When Al3P2Sb in I-4m2, No. 119 (-1% uniaxial deformation along [001]) is calculated with r²SCAN, the mean strain normal to the load axis is 0.327 %.
When SnBaK2I6 in R3, No. 146 (-0.8% uniaxial deformation along [11-20]) is calculated with HSE06, the mean strain normal to the load axis is 0.320 %.
We ran HSE06 on AlGa3BP5 in R3m, No. 160 (-0.75% uniaxial deformation along [11-20]) and found that its mean strain normal to the load axis is 0.166 %.
We ran r²SCAN on Lu4Ba3O9 in R3, No. 146 (-0.75% uniaxial deformation along [1-100]) and found that its mean strain normal to the load axis is 0.222 %.
When Mg3Sb2 in P-3m1, No. 164 (+1.5% uniaxial deformation along [0001]) is calculated with r²SCAN, the mean strain normal to the load axis is -0.251 %.
When AgCs5Cl4 in I4/mmm, No. 139 (+1.6% uniaxial deformation along [001]) is calculated with HSE06, the mean strain normal to the load axis is -0.229 %.
When ZrAl3-type Pd3In in I4/mmm (+2% uniaxial strain along [001]) is calculated with r²SCAN, the mean strain normal to the load axis is -0.849 %.
We ran r²SCAN on hexagonal LiO (-1.5% uniaxial deformation along [11-20]) and found that its mean strain normal to the load axis is 0.285 %.
We ran r²SCAN on Nb2TiSiC4 in P3m1 (+2.4% uniaxial strain along [11-20]) and found that its mean strain normal to the load axis is -0.973 %.
We ran r²SCAN on tetragonal GaAgS2 (+1.5% uniaxial deformation along [001]) and found that its mean strain normal to the load axis is -0.590 %.
When ZnMgO2 in I41/amd, No. 141 (-0.8% uniaxial deformation along [001]) is calculated with r²SCAN, the mean strain normal to the load axis is 0.261 %.
When Al3P2As in P3m1, No. 156 (+0.75% uniaxial deformation along [1-100]) is calculated with r²SCAN, the mean strain normal to the load axis is -0.183 %.